DFT results

Task: estimate the PBE result for a neutral Li interstitial in Ga4AlAs5 (I-4) (30-atom cell, from the pure elements) (remark: doubtful: it includes the strain energy of another functional's geometry).
Answer: formation energy E_f 0.5 eV